Task: estimate the rev-vdW-DF2//r2SCAN+rVV10 result for methanesulfonic acid adsorbed on bare Ru(0001) (1.01 nm² cell) (remark: this method missed its lab check on desorption; a lower, reacted state exists).
Answer: molecular adsorption energy (negative if bound) -0.86 eV

Q: What does PBEsol + harmonic transition-state theory on rescaled r2SCAN geometries and vibrations give for Bᵢ diffusion in TaC (tantalum monocarbide) [Fm3̄m] (p(B₂H₆) = p(H₂) = 1 bar, assuming a dilute solution and no compound formation) (remark: not checked against measurements)?
A: The log10 of the permeability in atoms/(m s) (100 °C) is -41.2, the log10 of the permeability in atoms/(m s) (400 °C) is -10.5 and the log10 of the permeability in atoms/(m s) (800 °C) is 3.8.

Q: What does B2GP-PLYP-D3(BJ)//ωB97X-D3(BJ) give for gaseous SbH2(SiH3) (name: dihydrido(silyl)antimony) (remark: not checked against measurements)?
A: The vertical ionization energy is 9.20 eV and the adiabatic ionization energy is 8.49 eV.

Q: What does RPBE ΔSCF on r2SCAN+rVV10 geometries give for a Cl atom (in Cl3Si; bonded to Si; one of 2 alike) of reacted SiCl4 (split into Cl3Si (on Ni and Si) and Cl (on Si)) on bare NiSi (010) substrate (Pnma axes, b < a, c) (adsorbed at a surface density of 0.89 × 10¹⁴ per cm²) (remark: not checked against measurements; the thin slab distorts; the surface is metastable, as it has a lower form; other products may be lower)?
A: The core-level Cl 2p3/2 binding-energy shift (relative to Cl bonded to Si in gaseous SiCl4, after adding the adsorbate-free surface's work function) is -2.46 eV.

Task: estimate the DFT-PBEsol result for the band of the bend of SiH bonded to Cl and two O (2 modes per cell) at the reacting site after the step O-SiHCl2* + H2O → O-SiHCl(OH)* + HCl (earlier: SiHCl3 binds at O-H and loses Cl as HCl) on amorphous SiO₂ surface model (OH coverage = 4.1 nm⁻²) (1.5 nm² surface cell) (remark: not checked against measurements; one small patch, and a learned potential made the glass; the product may have lower forms; rough, from few k-points).
Answer: infrared intensity (per cell, summed over both in-plane directions) 250 km/mol

Q: What does B2GP-PLYP-D3(BJ)//ωB97X-D3(BJ) give for Cl atom loss from gaseous MoO₂Cl₂ to form MoO₂Cl (remark: not checked against measurements)?
A: The bond dissociation energy at 0 K is 4.36 eV.

Task: estimate the LDA on PBEsol geometries result for Cu randomly substituted for Al in intermetallic CuAl [C2/m] (6% of Al sites, equivalent to 3.0 per 100 total lattice sites).
Answer: density of states at the Fermi level 0.21 states/(eV atom)

Q: What does DFT-r2SCAN give for Zr2CS MAX phase [P63/mmc] (r2SCAN structure)?
A: The mean Fermi velocity is 6.41 ×10⁵ m/s.

Q: What does HSE06//r2SCAN+rVV10 give for the removal of one surface atom as SiH4(g) on 4H-SiC(0001), with one H on each top Si atom, after adsorbing 8.1 H per nm² (0.98 nm² supercell) (remark: not checked against measurements; a rebuilt layer, which a real surface needn't reach; an upper bound; on the hexagonally stacked one of this polytype's two terraces)?
A: The removal energy (at the easiest site found, with any ligands taken from the surface) is 2.43 eV.

Q: What does r2SCAN+rVV10 give for polar orthorhombic (Pca21) ZrO₂ with La on 6.25% of the cation sites and compensating vacancies on 1.56% of the O sites ((001) epitaxial film, -2% biaxial strain, alloy modeled by one Zr₃₀La₂O₆₃ SQS)?
A: The volume per cation site is 33.66 Å³, the mean polar displacement of the anions from their fluorite sites is 0.295 Å and the mean in-plane stress (positive if tensile) is -8.6 GPa.

Q: What does PBEsol on r2SCAN geometries give for Co on V's site in V2AlC [P63/mmc] (remark: not checked against measurements)?
A: The solution energy (against bulk Co and bulk V) is 1.53 eV.

Task: estimate the PBE0-D3(BJ)//ωB97X-D3(BJ) result for the gas-phase DEA reaction SiFI₃ + e⁻ → SiI₃ + F⁻ (remark: not checked against measurements).
Answer: thermochemical threshold energy at 0 K 2.65 eV

Q: What does r2SCAN+rVV10 give for initially clean Ir(111) after adsorption of 15.7 Br atoms per nm² (0.76 nm² supercell) (remark: a rebuilt layer, which a real surface needn't reach)?
A: The number of broken back bonds in the cell is 17.

Task: estimate the HSE06 on r2SCAN+rVV10 geometries result for tetragonal (P42/nmc) HfO2 with Mg on 3.12% of the cation sites and compensating vacancies on 1.56% of the O sites (clamped to the polar phase's (111) plane at +2% biaxial strain, in its own lowest orientation, one quasi-random Hf31MgO63 cell) (remark: not checked against measurements; the tetragonal cell is distorted, and is tetragonal only on average).
Answer: calculated band gap (counting any defect levels) 5.7 eV

Q: What does rev-vdW-DF2 give for the elementary step C₂H₆* → C₂H₅* + H* at the Al/Ni-terminated (110) surface of NiAl (remark: this method missed its lab check)?
A: The activation barrier from the adsorbed reactant is 1.31 eV and the energy of the transition state relative to the gas-phase reactant is 1.11 eV.

Q: What does rev-vdW-DF2 give for Si-terminated IrSi(011) slab (axes b < a < c) carrying adsorbed SiHCl?
A: The net Bader charge on the adsorbate is 0.67 e, the work function change on adsorption (one adsorbate per 1.57 nm²) is 0.09 eV and the highest harmonic wavenumber of the adsorbate is 2101 cm-1.

Task: estimate the PBE0-D3(BJ) on r2SCAN+rVV10 geometries result for the reaction Hf-O + HCl → Hf-Cl + H-O of one molecule with one Hf-O bond in HfSiO₄ with an amorphous structure (attack at the Hf of one HfO6 unit, on a typical 2.11 Å bond whose leaving O is linked to 1 Si and 2 Hf at 92° and 135° to it) (remark: barely checked against measurements; a learned potential made the glass; probably about 0.2 eV too low, to judge by coupled cluster on molecules; the search is unsure in glasses with a metal; the attacked bond doesn't fully break).
Answer: transition-state energy (relative to the free gas and the empty glass) 1.04 eV and activation barrier (from the molecule's lowest state beside the bond) 0.06 eV

Task: estimate the r2SCAN+rVV10 result for MoCl5 adsorbed on a full inhibitor layer of pinacolborane (bound by HBpin + H* → BC6H12O2* + H2; 1.7 per nm²) on a-Si₃N₄ with an areal density of 4.3 per nm² for NH₂ and 4.3 per nm² for NH (surface cell area 1.16 nm²) (remark: not checked against measurements; one patch of a glass that a learned potential made; the slab has a lower form).
Answer: molecular adsorption energy (negative if bound) -0.92 eV

Q: What does DFT-HSE06 give for N on O's site next to N on O's site in bixbyite In2O3 [Ia-3] (in its lowest form at each charge) (remark: not checked against measurements)?
A: The transition level above valence band (+3/+2) is 1.66 eV, the pressure coefficient of the transition level's height above the valence band (+3/+2) is -42 meV/GPa and the pressure coefficient of the transition level's depth below the conduction band (+3/+2) is 79 meV/GPa.

Task: estimate the DFT-HSE06 result for vacant O site near the boundary between non-crystalline HfO₂ and non-crystalline InGa₃Zn₂O₈ (distance to interface 1 = 1.4 Å, in a-InGa₃Zn₂O₈, nearest neighbors 2 × Ga, 1 × Hf) (remark: one site in one model; a metastable level; the glass itself may hold the carrier; includes a wider rearrangement of the stack; not converged with the cell's size; this method missed its lab check).
Answer: transition level above valence band of amorphous InGa3Zn2O8 (+1/0) 2.10 eV, transition level below conduction band of amorphous InGa3Zn2O8 (+1/0) 0.76 eV, transition level above valence band of amorphous HfO2 (+1/0) 1.58 eV and transition level below conduction band of amorphous HfO2 (+1/0) 3.98 eV

Q: What does r2SCAN+rVV10 give for a freestanding HfO₂ membrane with (101) faces and 6 cation layers, derived from the polar oIII polymorph (Pca2_1) (polar c axis, 36 Å² surface cell with 3 H₂O adsorbed per face and 1 H⁺ moved from the P+ face to the P− face) (remark: not checked against measurements)?
A: The change from the bulk in the spacing between cation layers 1 and 2 (counted from the polarization's positive face) is -9.8 %, the change from the bulk in the spacing between cation layers 2 and 3 (counted from the polarization's positive face) is 4.7 %, the change from the bulk in the spacing between cation layers 3 and 4 (counted from the polarization's positive face) is -2.3 %, the change from the bulk in the spacing between cation layers 4 and 5 (counted from the polarization's positive face) is 1.0 % and the change from the bulk in the spacing between cation layers 5 and 6 (counted from the polarization's positive face) is -1.9 %.

Q: What does DFT-HSE06 give for an O dangling bond (backed by one Si) near the interface of SiO2 on Si(111) (at a depth of 4.2 Å in amorphous SiO₂ from interface 1) (remark: one site in one model; the defect moves or rebonds away from this site)?
A: The net spin moment (charge state +1) is 0.00 μB, the length of the O atom's shortest bond, to Si (charge state +1) is 1.633 Å and the intrinsic atomic orbital (IAO) charge of the O atom (charge state +1) is -0.92 e.

Q: What does ωB97X-D3(BJ) give for gaseous SnEt3 (name: triethyltin)?
A: The zero-point energy is 5.319 eV.

Q: What does CCSD(T)//ωB97X-D3(BJ) give for the gas-phase dissociative electron attachment e⁻ + TeH(NMe2) → Te(NMe2) + H⁻ (remark: not checked against measurements)?
A: The thermochemical threshold energy at 0 K is 1.83 eV.

Q: What does DFT-r2SCAN give for an O atom (bonded to 4 Ga; 2.96 Å from the defect) at interstitial H (charge -1; as a hydroxyl; nearest metals Ga at 2.4 Å, Ga at 2.4 Å, Ga at 2.5 Å, Ga at 2.8 Å and Ga at 3.2 Å) in glassy Ga₂O₃ (remark: such values missed their lab check; a learned potential made the glass; metals trap two of the electrons, and in HSE06 such forms are almost never as stable as charge +1; includes a lasting rearrangement of the glass)?
A: The quadrupole coupling C_Q of ¹⁷O is -2.31 MHz and the field-gradient asymmetry η is 0.76.

Q: What does r2SCAN-D4//ωB97X-D3(BJ) give for I atom loss from gaseous ZnBrI to form ZnBr (remark: not checked against measurements)?
A: The bond dissociation energy at 0 K is 3.21 eV.

Task: estimate the HISS result for a Ge dangling bond (backed by three Ge) near the interface of HfO2 on Ge(001) (0.7 Å into the Ge from interface 2, the lower (001) face of Ge against HfO2, total charge +1, reaction: Ge-H + H on an anion → bare Ge + H2) (remark: one path at one site in one model; the end was held apart, and is no minimum; the H2 is bound to the site; not checked against measurements).
Answer: energy of the final state relative to the neutral dangling bond alone, H2 in the gas and a hole at the valence edge of Ge 0.06 eV

Task: estimate the PBEsol on rescaled r2SCAN geometries result for a free-standing 0.71 nm thick (111) film of Al3Sc [Pm-3m] (3 atomic layers, 300 K, current along [1-21]) (remark: not checked against measurements).
Answer: ballistic conductance per width 3.03 G₀/nm, ballistic conductance per cross-sectional area 0.332 ×10¹⁵ S/m², ratio to the bulk's ballistic conductance per area 0.587 and ratio to the bulk's conductivity (at the same constant relaxation time) 0.269

Q: What does HSE06 on r2SCAN geometries give for an O atom (bonded to 1 In, 1 Ga and 1 Zn; to 1 In, 1 Ga and 2 Zn without the defect; 3.92 Å from the defect) at an O vacancy holding two H (charge +2; as one H on metal and a hydroxyl; the missing O was bonded to 3 In; nearest metals In at 1.9 Å, In at 2.1 Å, In at 2.3 Å, In at 3.1 Å and Ga at 3.3 Å) in a-InGaZnO (In:Ga:Zn = 2:1:1) (remark: such values missed their lab check; a learned potential made the glass)?
A: The quadrupole coupling C_Q of ¹⁷O is 5.04 MHz.

Task: estimate the ωB97M-V//ωB97X-D3(BJ) result for the reaction Ga(NCO)(g) + e⁻ → Ga⁺(g) + NCO(g) + 2e⁻ (remark: not checked against measurements).
Answer: thermochemical threshold energy at 0 K 10.51 eV

Q: What does HSE06 + Boltzmann transport with a constant mean free path give for intermetallic MoBe₁₂ [I4/mmm] (DFT-r2SCAN optimised crystal structure) (remark: the same calculation in r2SCAN missed its lab check; the mean Hall coefficient's sign depends on the scattering that is assumed)?
A: The ordinary weak-field Hall coefficient at 295 K (negative if electron-like) (field along a) is -1.22 ×10⁻¹⁰ m³/C, the ordinary weak-field Hall coefficient at 295 K (negative if electron-like) (field along c) is -3.10 ×10⁻¹⁰ m³/C and the ordinary weak-field Hall coefficient at 295 K (negative if electron-like) (averaged over directions) is -1.84 ×10⁻¹⁰ m³/C.

Task: estimate the PBEsol + Boltzmann transport with a constant mean free path result for YIr4B4 [P42/n] (r2SCAN structure) (remark: the same calculation in r2SCAN missed its lab check; so anisotropic that a polycrystal's value can lie far from the mean).
Answer: apparent carrier density from the size of the mean Hall coefficient at 295 K 4.50 ×10²² cm⁻³ and Hall mobility at 295 K per nm of mean free path 0.484 cm²/(V s)